| Crystal | Space group | Case | experiment | Functional | Result |
|---|---|---|---|---|---|
| NbV | Pm-3m | - | - | GGA-PBEsol | mass density 7.808 g/cc; average nearest-neighbor distance 2.709 Å; a 3.128 Å; avg. NN distance at the V site (8 neighbors) 2.709 Å |
| Cu | Fm-3m | +1.5% biaxial strain in the (001) plane | unstrained Cu (ccp, Fm-3m): density 8.94 g/cm³ (293 K) | GGA-PBEsol | mass density 9.271 g/cc; average nearest-neighbor distance 2.510 Å; shortest center-to-vertex distance in the Cu coordination polyhedron 2.510 Å; maximum distance from Cu to its first-shell neighbors 2.557 Å; strain along the (001) plane normal -2.282 % |
| A15 W3Si | Pm-3n | - | density 16.2 g/cm³ (X-ray), a = 4.91 Å (A15) | GGA-PBEsol | mass density 16.32 g/cc; average nearest-neighbor distance 2.524 Å; a 4.904 Å; avg. NN distance at the W site (14 neighbors) 2.850 Å |
| PtCuAl2 | P2/m | - | - | GGA-PBEsol | mass density 9.312 g/cc; average nearest-neighbor distance 2.608 Å; a 4.398 Å; lattice parameter b 2.828 Å; cell parameter along the c axis 4.805 Å; lattice angle β of the conventional cell 111.1 degrees |